SiH2(NHtBu)2 adsorbed on Ge(100)-(2×1), with one H on each dimer atom (undissociated, 0.39 molecules/nm²) was studied in r2SCAN+rVV10 (remark: not checked against measurements), where its energy of adsorption, negative when adsorption is favorable equals -0.54 eV.
imidazole adsorbed on bare Ru(0001) (coverage 0.99 per nm², intact) was studied in r2SCAN+rVV10 (remark: this method missed its lab check), where its energy of adsorption, negative when adsorption is favorable equals -2.03 eV.
Within rev-vdW-DF2//r2SCAN+rVV10, HF on Si(100)-(2×1) with each dimer atom capped by a single Br (undissociated, 0.85 molecules/nm²) (remark: not checked against measurements) is found to have an energy of adsorption, negative when adsorption is favorable of -0.16 eV.
SiH₄/NiSi(111) with mixed Ni/Si termination was studied in RPBE//rev-vdW-DF2 (remark: the same calculation in rev-vdW-DF2 missed its lab check), where its E_ad (negative = bound) equals 0.13 eV.
cyclo[C(CH₂CH₃)CH₂CH₂CH₂CH](ads) on CoAl(110), Al/Co-terminated was studied in r2SCAN+rVV10//rev-vdW-DF2 (remark: the same calculation in rev-vdW-DF2 missed its lab check; the slab's lower magnetic state isn't used), where its E_ad (negative = bound) equals -1.33 eV and its ΔE_f [CH₄(g)/H₂(g) reference] equals 5.32 eV.
MoF₆(ads) on bare monoclinic-phase HfO₂(1̄11) (undissociated, 0.76 molecules/nm²) was studied in RPA@PBEsol//r2SCAN+rVV10 (remark: not checked against measurements; at best metastable, as a reacted form is lower in r2SCAN+rVV10), where its energy of adsorption, negative when adsorption is favorable equals -2.50 eV.
H2S adsorbed on bare amorphous Al2O3 (coverage 0.90 per nm², intact) was studied in ωB97M-V//r2SCAN+rVV10 (remark: not checked against measurements; one small patch, and a learned potential made the glass; at best metastable, as a reacted form is lower in r2SCAN+rVV10), where its energy of adsorption, negative when adsorption is favorable equals -0.80 eV.
Within RPBE-D3//r2SCAN+rVV10, SiBr₄ on β-Si₃N₄(0001) with surface coverages of 6.0 NH₂/nm² and 6.0 NH/nm² (undissociated, 0.67 molecules/nm²) (remark: not checked against measurements) is found to have an energy of adsorption, negative when adsorption is favorable of -0.46 eV.
Within r2SCAN+rVV10//rev-vdW-DF2, surface-bound AlH₂(MeNC(Me)NMe) on Rh(111) (Me-amd: N,N'-dimethylacetamidinate) (remark: the same calculation in rev-vdW-DF2 missed its lab check; a bond is so stretched that an adsorbate may be little more than its pieces; some starts fell apart, so it may be short-lived; the slab's lower magnetic state isn't used) is found to have an E_ad (negative = bound) of -4.17 eV and an E_form using solid Al and CH₄, NH₃ and H₂ gases as references of 0.59 eV.
Ir(111) with adsorbed C₂H₂ was studied in RPBE//rev-vdW-DF2 (remark: the same calculation in rev-vdW-DF2 missed its lab check), where its E_ad (negative = bound) equals -2.31 eV and its ΔE_f [CH₄(g)/H₂(g) reference] equals 2.23 eV.
NH₃ adsorbed on Mo(321) already carrying 7.2 F adatoms per square nanometre (A = 1.11 nm²) was studied in r2SCAN+rVV10//rev-vdW-DF2 (remark: the same calculation in rev-vdW-DF2 missed its lab check on clean surfaces), where its E_ad (negative = bound) equals -1.43 eV and its ΔΔE_ads vs. clean surface (positive = weaker binding) equals -0.14 eV.
Within r2SCAN+rVV10//rev-vdW-DF2, CpH adsorbed on Si-terminated PtSi(011) (axes b < a < c) (remark: the same calculation in rev-vdW-DF2 missed its lab check) is found to have an E_ad (negative = bound) of -2.59 eV and a ΔE_f [CH₄(g)/H₂(g) reference] of 4.18 eV.
Within HSE06-D3//r2SCAN+rVV10, atomic F adsorbed on fluorinated rutile GeO2(110), with 5.6 terminal F and 5.6 bridging F per nm² (coverage of 0.93 × 10¹⁴ cm⁻²) (remark: not checked against measurements; depends on the slab's thickness) is found to have an energy of adsorption, negative when adsorption is favorable of -0.06 eV and an E(adsorbate/surface) − E(surface) − ½E(F₂) of 0.71 eV.
HF adsorbed on GaN(0001), with NH2 on three in four of the top Ga atoms and NH3 on the rest (coverage 0.95 per nm², intact) was studied in RPA@PBEsol//r2SCAN+rVV10 (remark: not checked against measurements; the slab has an unscreened polarization field; at best metastable, as a reacted form is lower in r2SCAN+rVV10), where its energy of adsorption, negative when adsorption is favorable equals -0.26 eV.
Cu(111) with adsorbed SiF₃ and no other surface species or termination layer (undissociated, 1.14 molecules/nm²) was studied in r2SCAN+rVV10 (remark: this method missed its lab check), where its energy of adsorption, negative when adsorption is favorable equals -2.50 eV.
CH₄ adsorbed on chlorinated rutile TiO₂(110) with 2.6 terminal and 2.6 bridging Cl per nm² (undissociated, 0.87 molecules/nm²) was studied in RPBE-D3//r2SCAN+rVV10 (remark: not checked against measurements; depends on the slab's thickness), where its energy of adsorption, negative when adsorption is favorable equals -0.30 eV.
Si3H8 adsorbed on Si/Ti-terminated C54-TiSi2(131) (axes a < b < c) was studied in RPBE//rev-vdW-DF2 (remark: the same calculation in rev-vdW-DF2 missed its lab check), where its E_ad (negative = bound) equals -0.68 eV and its ΔE_f [SiH₄(g)/H₂(g) reference] equals -0.48 eV.
atomic F adsorbed on amorphous SiO2 with 4.1 F per nm² (coverage of 0.69 × 10¹⁴ cm⁻²) was studied in r2SCAN+rVV10 (remark: not checked against measurements; one small patch, and a learned potential made the glass; the surface is metastable, as it has a lower form; a bond of the surface opens), where its energy of adsorption, negative when adsorption is favorable equals -1.71 eV and its E(adsorbate/surface) − E(surface) − ½E(F₂) equals -0.85 eV.
Within RPBE-D3//r2SCAN+rVV10, GeH₄ adsorbate on a fluorinated wurtzite-type ZnO(101̄0) slab, 11.9 F atoms/nm² (undissociated, 0.75 molecules/nm²) (remark: not checked against measurements; the surface is metastable, as it has a lower form) is found to have an energy of adsorption, negative when adsorption is favorable of -0.29 eV.
GaEt3 adsorbed on bare InP(110) (coverage 0.68 per nm², intact) was studied in HSE06-D3//r2SCAN+rVV10 (remark: the same calculation in r2SCAN+rVV10 missed its lab check), where its energy of adsorption, negative when adsorption is favorable equals -1.71 eV.
Within rev-vdW-DF2, HCN on Al-terminated Al₃Ta(110) (remark: this method missed its lab check) is found to have an E_ad (negative = bound) of -1.33 eV and a ΔE_form with CH₄, NH₃ and H₂ gases as the energy reference of 1.88 eV.
Within RPBE-D3//r2SCAN+rVV10, Zr(NMe2)4 adsorbed on hydroxylated hexagonal La2O3(0001), with 10.0 OH per nm² (undissociated, 0.83 molecules/nm²) (remark: not checked against measurements; one of several forms of this termination; the surface is metastable, as it has a lower form) is found to have an energy of adsorption, negative when adsorption is favorable of -1.97 eV.
Within RPBE//rev-vdW-DF2, CO₂ adsorption on Si-terminated MnP-type RhSi(011), axes ordered b < a < c (remark: the same calculation in rev-vdW-DF2 missed its lab check) is found to have an E_ad (negative = bound) of -0.08 eV and a ΔE_form with H₂O, CH₄ and H₂ gases as the energy reference of 1.94 eV.
Within r2SCAN+rVV10, SiPh(OMe)3 adsorbed on bare Cu2O(111) (coverage 0.81 per nm², intact) (remark: not checked against measurements; the surface is metastable, as it has a lower form) is found to have an energy of adsorption, negative when adsorption is favorable of -2.48 eV.
NF₃ on clean AlN(101̄0) (undissociated, 1.08 molecules/nm²) was studied in RPBE-D3//r2SCAN+rVV10 (remark: not checked against measurements; at best metastable, as a reacted form is lower in r2SCAN+rVV10), where its energy of adsorption, negative when adsorption is favorable equals -0.27 eV.
EtSH adsorbed on hydroxylated monoclinic ZrO2(-111), with 4.5 bridging OH per nm² (undissociated, 0.75 molecules/nm²) was studied in rev-vdW-DF2//r2SCAN+rVV10 (remark: not checked against measurements; at best metastable, as a reacted form is lower in r2SCAN+rVV10), where its energy of adsorption, negative when adsorption is favorable equals -0.81 eV.
Within RPBE-D3//r2SCAN+rVV10, acetylacetone (enol) adsorbed on hydroxylated bixbyite Y2O3(111), with 3.1 bridging OH per nm² (coverage 0.52 per nm², intact) (remark: not checked against measurements; at best metastable, as a reacted form is lower in r2SCAN+rVV10) is found to have an energy of adsorption, negative when adsorption is favorable of -0.88 eV.
Within ωB97M-V//r2SCAN+rVV10, aniline adsorbed on bare monoclinic WO3(001) (coverage 0.92 per nm², intact) is found to have an energy of adsorption, negative when adsorption is favorable of -1.62 eV.
SiMe3Cl adsorbed on diamond(100)-(2×1), with one H on each dimer atom (undissociated, 0.99 molecules/nm²) was studied in RPBE-D3//r2SCAN+rVV10 (remark: not checked against measurements), where its energy of adsorption, negative when adsorption is favorable equals -0.36 eV.
TaCl₅ on 2×1-reconstructed Si₀.₅Ge₀.₅(100) with both atoms of each dimer capped by one Cl (undissociated, 0.82 molecules/nm²) was studied in ωB97M-V//r2SCAN+rVV10 (remark: not checked against measurements; one random arrangement of the alloy), where its energy of adsorption, negative when adsorption is favorable equals -0.52 eV.
Within rev-vdW-DF2//r2SCAN+rVV10, HfCp2Cl2 adsorbed on amorphous Si2N2O with 1.7 NH2, 3.4 OH and 3.4 NH per nm² (coverage 0.85 per nm², intact) (remark: not checked against measurements; one small patch, and a learned potential made the glass; the surface is metastable, as it has a lower form) is found to have an energy of adsorption, negative when adsorption is favorable of -0.87 eV.
Within rev-vdW-DF2, (CH3)3CNH2 adsorbed on Si-terminated Mo3Si(110) (remark: this method missed its lab check) is found to have an E_ad (negative = bound) of -1.25 eV and a ΔE_form with CH₄, NH₃ and H₂ gases as the energy reference of 1.35 eV.